DFT results

## Cu₃Ag in P4/mmm, silicon dissolved at low concentration
r2SCAN results
remark: it replaces Cu
solution enthalpy at the solid solubility limit: 0.05 eV
volume change of the host lattice: 0.7 Å³ per solute atom

## ordered Sr₀.₂₅Ca₀.₇₅O in Pm3̄m, native calcium interstitial, defect formation energy minimized over growth conditions
r2SCAN with HSE06 band edges results
remark: further charges may be stable
E_form (EF at midgap): 3.48 eV

## Tl₅Se₂I(112) surface in I4/mcm, outermost layer half a layer of Tl, subsurface Tl, from the bulk band edges
r2SCAN+rVV10 results
CBM depth below vacuum: 3.11 eV

## BaNb4O6 in P4/mmm, dilute Cr solute
r2SCAN results
remark: it replaces Nb; with a chemical potential of -0.21 eV for the replaced atom
solution energy E_sol (elemental solute reference): 0.77 eV

## 3C-silicon carbide in F4̄3m, germanium on the carbon site
r2SCAN with HSE06 band edges results
remark: further charges may be stable
number of unpaired electrons (q = +1): 1
number of unpaired electrons (q = 0): 0.00

## ordered Cd₀.₂₅Zn₀.₇₅Se in P4̄m2, indium on the cadmium site, defect formation energy minimized over growth conditions
r2SCAN+rVV10 with HSE06 band edges results
E_form (EF at midgap): -0.08 eV

## AgBS2 in R3c, S vacancy, site 18b at 0.04 0.25 0.64
r2SCAN with HSE06 band edges results
number of unpaired electrons (q = +2): 0.00
number of unpaired electrons (q = 0): 0.00
number of unpaired electrons (q = -1): 1
number of unpaired electrons (q = -2): 0.00

## Ba₄Mg(CN₂)₄F₂(001) surface in P2₁/c, outermost layer N (out of BaN₂), subsurface C, BaN and MgF₂, from the bulk band edges
HSE06 results
CBM depth below vacuum: 0.58 eV

## aluminum antimonide in F4̄3m, native antimony interstitial, defect formation energy minimized over growth conditions
r2SCAN+rVV10 with HSE06 band edges results
remark: further charges may be stable
E_form (EF at midgap): 3.32 eV

## PrNi₂P₂(101) surface in I4/mmm, outermost layer P, subsurface Ni
r2SCAN results
vacuum work function: 4.73 eV

## Pt3Ge in C2/m, (110) surface, ending in Pt2Ge over Pt
r2SCAN results
vacuum work function: 5.38 eV

## ordered Mg₀.₁₂₅Cd₀.₈₇₅Te(210) surface in F4̄3m, outermost layer half a layer of Te, subsurface MgCd₃, from the bulk band edges
r2SCAN+rVV10 results
valence band maximum below the vacuum level: 5.99 eV

## ZnP₂N₄(101̄1) surface in R3̄, outermost layer ZnN (out of ZnN₃), subsurface 2 N (out of ZnN₃) and PN
r2SCAN results
surface energy γ̄ (mean of top and bottom surfaces): 2.19 J/m^2
average tensile surface stress (τ11 + τ22)/2: -1.4 N/m

## Sr₆Ni₅O₁₅(101̄1) surface in R32, outermost layer SrO, subsurface Ni and, on the other side, outermost layer O, subsurface O and SrNi
r2SCAN+U results
surface energy γ̄ (mean of top and bottom surfaces): 1.08 J/m^2
E_CBM − ESS (lowest unoccupied surface state): 0.28 eV
average tensile surface stress (τ11 + τ22)/2: 0.7 N/m

## NaSi in C2/c, Sb on Si's site, site 8f at 0.06 0.2 0.69
HSE06 results
remark: further charges may be stable
transition level ε(+1/-1) measured from the VBM: 1.19 eV
transition level ε(+1/-1) measured down from the CBM: 0.48 eV

## orthorhombic calcium hafnate(010) surface, outermost layer CaO, subsurface O, from the bulk band edges
r2SCAN results
valence band maximum below the vacuum level: 4.91 eV

## kagome Fe₃Sn₂, neutral vacant tin site, 6c site (0, 0, 0.33), under Sn-rich conditions
r2SCAN results
unrelaxed E_form: 2.23 eV
change in total magnetization: 1.1 μ_B

## Ca₂InRhO₆(010) surface in P2₁/c, outermost layer O, subsurface O and Ca
r2SCAN results
specific surface energy: 1.31 J/m^2

## ZnGa2SiAs4 in I-42m, Pm on Zn's site
r2SCAN with HSE06 band edges results
number of unpaired spins in the +1 charge state (4f electrons not counted): 0.00
number of unpaired spins in the 0 charge state (4f electrons not counted): 1

## AgCd2InSe4 in I-42m, In vacancy
r2SCAN+rVV10 with HSE06 band edges results
remark: further charges may be stable
no-phonon line energy for hole trapping by the defect in charge state -1: 0.70 eV
relaxation energy for hole capture in charge state -1: 0.12 eV
luminescence band maximum for radiative capture of a hole by the defect with charge -1: 0.58 eV
FWHM at room temperature of the luminescence from hole capture by a centre of charge -1: 0.19 eV

## ordered BaZr₀.₂₅Ti₀.₇₅O₃ in R3̄m
r2SCAN results
minimum titanium–oxygen bond distance d_min: 1.90 angstrom
minimum zirconium–oxygen bond distance d_min: 2.10 angstrom
minimum barium–oxygen bond distance d_min: 2.74 angstrom

## LiLa₂ReO₆(001) surface in P2₁/c, outermost layer La₂O₂, subsurface 2 O, from the bulk band edges
r2SCAN results
valence band maximum below the vacuum level: 2.39 eV

## Dy2O3 in P-3m1, (01-11) surface, ending in O over Dy, from the bulk band edges
r2SCAN results
remark: 4f levels left out
CBM depth below vacuum: 1.04 eV

## Ta₄C₃N in Pm3̄m, migration of the nitrogen interstitial, path: the easiest
r2SCAN on a learned potential's paths results
migration barrier Em: 1.17 eV

## Ba₂GeP₂(111̄) surface in P2₁/c, outermost layer P, subsurface Ba, from the bulk band edges
HSE06 results
valence band maximum below the vacuum level: 3.11 eV

## Cu₂Hg₀.₇₅Mn₀.₂₅SiS₄ in Pmn2₁, randomly substituted solid solution
r2SCAN results
average volume per atom: 19.0 Å³ per atom

## benitoite-type BaSi₄O₉, vacant oxygen site, Wyckoff position 12l (0.11, 0.44, 0.11)
r2SCAN with HSE06 band edges results
remark: further charges may be stable
emission FWHM at room temperature for electron capture in charge state +1: 0.90 eV

## B-tantala in C2/c, chlorine on the oxygen site, 4e Wyckoff site, (x, y, z) = (0, 0.1, 0.25)
r2SCAN with HSE06 band edges results
remark: further charges may be stable
FWHM at room temperature of the luminescence from hole capture by a centre of charge 0: 0.54 eV

## ordered BaZr₀.₅Ti₀.₅O₃ in Fm3̄m, fluorine on the oxygen site
r2SCAN with HSE06 band edges results
remark: further charges may be stable
transition level ε(+1/0) measured from the VBM: 3.66 eV
transition level ε(+1/0) measured down from the CBM: 0.20 eV

## Sr₂CaO₃ in P3̄m1, calcium-on-strontium antisite defect, defect formation energy minimized over growth conditions
r2SCAN with HSE06 band edges results
E_form (EF at midgap): 0.10 eV

## α-quartz silicon dioxide in P3₂21, nitrogen–hydrogen defect pair (N_O–Hᵢ)
HSE06 results
remark: N_O–H_i(-2) is lower with its parts further apart
total magnetic moment in charge state -2: 0 μ_B

## TlDySe₂ in R3̄m, nitrogen on the selenium site, defect formation energy minimized over growth conditions
r2SCAN+rVV10 with HSE06 band edges results
formation energy E_f of the defect with charge 0 for a Fermi level at the top of the valence band: 1.61 eV
formation energy E_f of the defect with charge -1 for a Fermi level at the top of the valence band: 1.62 eV